Ti4PS5 (C2/m)
functional: DFT (r2SCAN)
mean Bader charge (Ti): 1.71 e
mean Bader charge (P): -1.58 e
mean Bader charge (S): -1.05 e

Ca3Ag2Au4 (C2/m)
functional: DFT (r2SCAN)
mean Bader charge (Ca): 1.45 e
mean Bader charge (Ag): -0.34 e
mean Bader charge (Au): -0.92 e

Sc4Ta2Ga3C3 (C2/c)
functional: DFT (r2SCAN)
mean Bader charge (Sc): 1.62 e
mean Bader charge (Ta): 1.44 e
mean Bader charge (Ga): -1.04 e
mean Bader charge (C): -2.09 e

T1-phase NaNbO3
functional: DFT (r2SCAN)
mean Bader charge (Na): 0.89 e
mean Bader charge (Nb): 2.91 e
mean Bader charge (O): -1.27 e

MgNiSb (Pnma)
functional: DFT (r2SCAN)
mean Bader charge (Mg): 1.59 e
mean Bader charge (Ni): -0.56 e
mean Bader charge (Sb): -1.03 e

Ba3SnI2 (C2/m)
functional: r2SCAN+rVV10
mean Bader charge (Ba): 1.29 e
mean Bader charge (Sn): -2.13 e
mean Bader charge (I): -0.87 e

C3H5N3O8 (Cmc21)
functional: r2SCAN+rVV10
mean Bader charge (C): 0.37 e
mean Bader charge (H): 0.13 e
mean Bader charge (O): -0.50 e
mean Bader charge (N): 0.75 e

BaPdIn4 (Pmma)
functional: DFT (r2SCAN)
mean Bader charge (Ba): 1.21 e
mean Bader charge (Pd): -0.92 e
mean Bader charge (In): -0.07 e